According to r²SCAN, the Mg-In-Sn compound MgIn₅Sn₄ in P4/mmm, No. 123 has an imaginary part of the interband dielectric function at 3 eV of 5.9 and an imaginary part of the interband dielectric function at 5 eV of 1.6. At the r²SCAN level, Sr₂Ni₃Si₂ (strontium nickel silicide) in Pmma, No. 51 shows a Bader partial charge averaged over Sr sites of 1.29 e, a Bader partial charge averaged over Ni sites of -0.52 e and a Bader partial charge averaged over Si sites of -0.50 e.